Simulation summary

[hybrid DFT (HSE06)] Sn4Co2Pd (C2/m, #12), (100) plane strained biaxially by +0.8%: volume per atom = 18.5 Å³ per atom
[hybrid DFT (HSE06)] AlPd2 (C2/m, #12): volume per atom = 14.5 Å³ per atom